## gaseous HfH(NMe2), name: (dimethylamido)hydridohafnium
ωB97M-V//ωB97X-D3(BJ) results
Hf(5d) character of the attached electron's orbital at the anion's equilibrium geometry: 95 %
added-electron orbital character not attributable to occupied free-atom shells (geometry-optimized anion): 5 %
√⟨r²⟩ of the excess-electron orbital at the anion's equilibrium structure: 1.6 Å